Within r²SCAN+rVV10 with HSE06 band edges, a Sn atom occupying a Mg lattice site in CdMg₃Te₄ (space group P4̄3m, #215) (atomically ordered alloy) is found to have an E_ZPL (electron capture, initial charge +1) of 1.42 eV, a dFC (electron capture, initial charge state +1) of 0.36 eV, an average phonon energy for electron capture in charge state +1 of 19 meV, a HR factor S, lower limit (e⁻ capture, charge state +1) of 18.8, a classical barrier height Eb for radiationless electron capture at defect charge +1 of 0.77 eV and a luminescence band width at 300 K for capture of an electron by the defect with charge +1 of 0.33 eV.

substitutional carbon (C_O) near the interface in an amorphous HfO₂-on-InGaZn₄O₇ stack, both layers amorphous (at a depth of 0.2 Å in amorphous HfO₂ from interface 1) was studied in HISS (remark: one site in one model; one charge is only metastable; includes a wider rearrangement of the stack; an unsure charge correction; its depth differs with its charge; the same calculation in HSE06 missed its lab check), where its (+6/+5) charge transition level above the a-InGaZn₄O₇ VBM equals 3.67 eV.

a lone Sn adatom at a square-microfaceted A step on Pt(111) was studied in DFT (PBEsol) (remark: the same calculation in r2SCAN+rVV10 missed its lab check on barriers), where its upper-terrace diffusion barrier (hopping) equals 0.182 eV, its diffusion barrier for hopping along the lower step edge equals 0.487 eV, its Ea for step descent by hopping (initial state at the upper step edge) equals 0.370 eV, its additional step-edge barrier for hopping down, taken as descent saddle energy minus terrace saddle energy equals 0.199 eV, its Ea for step descent by exchange (initial state at the upper step edge) equals 0.634 eV and its Ehrlich–Schwoebel barrier for exchange (step-descent saddle energy minus terrace saddle energy) equals 0.463 eV.

An isolated [0001] wire in vacuum, 0.79 nm in diameter, of Ta₂N (space group P3̄m1, #164) (18 atoms/cell, cell formula Ta₁₂N₆) was studied in r2SCAN meta-GGA (remark: magnetic here, unlike the bulk, perhaps spuriously), where its density of states at the Fermi level equals 0.328 states/(eV atom).

Within r²SCAN+rVV10, the band of the Si-O stretch of OH bonded to Si (mixed with the motion of the slab's own bonds; 3 modes per cell) at the reacting site before the step O-HfBr3* + H2O → O-HfBr2(OH)* + HBr (earlier: HfBr4 binds at O-H and loses Br as HBr) on hydroxylated α-cristobalite SiO₂(101) (single silanols, 4.9 OH/nm²) (cell area 1.6 nm²) (remark: such values missed their lab check in r2SCAN+rVV10) is found to have an ω_harm (lowest mode of the band) of 930 cm-1, a maximum harmonic wavenumber among the band's modes of 988 cm-1, a harmonic frequency ω seen with the IR field perpendicular to the surface plane of 936 cm-1 and a harmonic wavenumber ν̃ probed by an in-plane electric field of 975 cm-1.

the complex of TiH₄ with SiH₃F formed when TiH₃F and SiH₄ exchange ligands in the gas phase (multiplicity = 1) was studied in ωB97X-D3(BJ), where its d(Ti–F) for the bond broken by the reaction equals 3.67 Å, its Ti-F MBO (bond broken on reaction) equals 0.02, its d(Si–H) for the bond broken by the reaction equals 3.36 Å, its Si-H MBO (bond broken on reaction) equals 0.00, its r_Ti–H (bond formed during the reaction) equals 1.70 Å and its Mayer bond order for the titanium–hydrogen bond established in the course of the reaction equals 0.96.

Within r²SCAN+rVV10, the band of the antisymmetric Co-O stretch of O bonded to three Co and Mo (one mode per cell) at the reacting site after the step MoOCl4 → MoOCl3* + Cl* on bare Co(0001) (0.8 nm² cell) (remark: such values missed their lab check in r2SCAN+rVV10; the product may have lower forms) is found to have a harmonic vibrational wavenumber ν̃ of 358 cm-1.

Within r²SCAN-D4//ωB97X-D3(BJ), the gas-phase dissociation Hf(OMe)3(OSiMe3) → Hf(OMe)2(OSiMe3) + OCH3 (remark: not checked against measurements) is found to have a bond dissociation energy D_0 of 4.90 eV.